Compound  Space group  Case  Functional  Remark  Mean radial shift ⟨Δr⟩ of the defect's first neighbours (negative if inward) [angstrom]  Largest displacement of a host atom [angstrom]
CsLiCd3O4  Cm  neutral Cd vacancy (site 1 of 3), 27-atom cell  r2SCAN meta-GGA  -  0.292  0.429
Pd$_3$Pt$_3$Rh  R$\bar{3}$, no. 148  neutral palladium-on-platinum antisite defect, simulation box of 28 atoms  r2SCAN meta-GGA  -  0.000  0.016
Cu$_5$Ni$_6$Ta  P2/m, no. 10  neutral tantalum-on-copper antisite defect (next to 3 Cu, 8 Ni and 1 Ta), simulation box of 24 atoms  r2SCAN meta-GGA  -  0.029  0.120
TaNb4Ge3  C2/c  neutral Nb-on-Ge antisite (next to 8 Nb and 2 Ta), 32-atom cell  r2SCAN meta-GGA  -  0.040  0.142
MnMoWV  F$\bar{4}$3m, no. 216  neutral tungsten-on-manganese antisite defect, simulation box of 32 atoms  r2SCAN meta-GGA  doubtful  0.020  0.026
PtIr$_2$Zr  P4/mmm, no. 123  neutral platinum vacancy, simulation box of 32 atoms  r2SCAN meta-GGA  -  -0.033  0.089
HgAg$_2$GeS$_2$Te$_2$  Fmm2, no. 42  neutral mercury vacancy, simulation box of 32 atoms  r2SCAN meta-GGA  -  -0.147  0.456
CoCu7  I4/mmm  neutral Cu vacancy (site 1 of 3), 32-atom cell  DFT (PBEsol)  -  -0.029  0.036
PtPu  Cmcm, no. 63  neutral plutonium-on-platinum antisite defect, simulation box of 24 atoms  DFT (PBEsol)  -  0.109  0.266
GaIr$_7$  Fm$\bar{3}$m, no. 225  neutral iridium-on-gallium antisite defect, simulation box of 32 atoms  r2SCAN meta-GGA  -  -0.013  0.013
Ru$_2$Ba$_3$NaO$_9$  P$\bar{3}$m1, no. 164  neutral sodium-on-barium antisite defect (site 1 of 2), simulation box of 30 atoms  r2SCAN meta-GGA  -  -0.004  0.089
Mo$_2$NbTi  F$\bar{4}$3m, no. 216  neutral titanium-on-molybdenum antisite defect (next to 4 Mo and 4 Ti), simulation box of 32 atoms  r2SCAN meta-GGA  -  0.034  0.037
ZrCl2I2  P2/c  neutral I vacancy, 30-atom cell  r2SCAN+D3(BJ)  -  0.658  0.693
CoNiCuSi  F-43m  neutral Ni-on-Cu antisite, 32-atom cell  r2SCAN meta-GGA  -  -0.019  0.033
Sn$_3$Ge$_5$Se$_3$Te$_5$  Pm, no. 6  neutral selenium-on-tin antisite defect (site 2 of 3), simulation box of 32 atoms  DFT (PBEsol)  -  -0.007  0.196
GaAg$_3$Ba$_4$  Pmm2, no. 25  neutral barium vacancy (next to 3 Ag and 4 Ga), simulation box of 32 atoms  r2SCAN meta-GGA  -  0.035  0.223
Ga$_4$Rh$_3$  R$\bar{3}$m, no. 166  neutral rhodium vacancy (14-fold site), simulation box of 28 atoms  r2SCAN meta-GGA  -  -0.015  0.078
BiCu$_7$O$_{12}$  Im$\bar{3}$, no. 204  neutral bismuth-on-copper antisite defect (6-fold site), simulation box of 40 atoms  r2SCAN meta-GGA  -  0.125  0.222
Sr3SSe2  Immm  neutral S vacancy, 30-atom cell  r2SCAN meta-GGA  -  0.026  0.052
AlInHf$_6$  P4/mmm, no. 123  neutral aluminum-on-hafnium antisite defect (next to 4 Al and 8 Hf), simulation box of 32 atoms  r2SCAN meta-GGA  -  -0.035  0.056
Sn$_7$Cu$_2$Sr$_3$  P2/m, no. 10  neutral strontium vacancy (next to 4 Cu and 10 Sn), simulation box of 24 atoms  r2SCAN meta-GGA  -  -0.054  0.605
Al$_3$Ga$_3$PAs$_5$  Pmm2, no. 25  neutral gallium-on-arsenic antisite defect (next to 4 Al), simulation box of 24 atoms  DFT (PBEsol)  -  0.033  0.043
AlZr$_2$N  R$\bar{3}$m, no. 166  neutral zirconium vacancy, simulation box of 52 atoms  r2SCAN meta-GGA  -  0.110  0.134
rock-salt ScP  Fm-3m  neutral Sc vacancy, 32-atom cell  r2SCAN meta-GGA  -  0.023  0.031
AcCsS$_2$  R3m, no. 160  neutral sulfur vacancy (site 2 of 2), simulation box of 28 atoms  r2SCAN meta-GGA  -  -0.007  0.048
GaIrCaBa  R3m, no. 160  neutral gallium-on-iridium antisite defect, simulation box of 28 atoms  r2SCAN meta-GGA  -  0.039  0.150
ScNi2P2  P-3m1  neutral Ni vacancy, 30-atom cell  r2SCAN meta-GGA  -  -0.026  0.093
Cd8S2Se5Te  Cm  neutral Se vacancy (site 5 of 5), 32-atom cell  HSE06 hybrid DFT  -  -0.232  0.756
RhIr$_2$Nb  P4/mmm, no. 123  neutral iridium-on-niobium antisite defect, simulation box of 32 atoms  r2SCAN meta-GGA  -  -0.017  0.024
SnSTe  Imma, no. 74  neutral tellurium vacancy, simulation box of 36 atoms  r2SCAN meta-GGA  -  0.122  0.420
Ti2MnFeRh2Al2  P-4m2  neutral Mn-on-Ti antisite, 32-atom cell  DFT (PBEsol)  -  -0.038  0.079
InGaAlN3  P63mc  neutral N vacancy (next to 1 Ga and 3 In), 48-atom cell  r2SCAN meta-GGA  -  -0.055  0.227